Compound; Space group; Functional; Result
GaIn2MnO6; P-6m2, no. 187; r2SCAN; "cohesive energy 4.74 eV/atom; states at Fermi level 0.026 per eV per atom"
NiSnS3; R3c; r2SCAN; cohesive energy 3.72 eV/atom
TaSCl; P31m; r2SCAN+rVV10; cohesive energy 5.54 eV/atom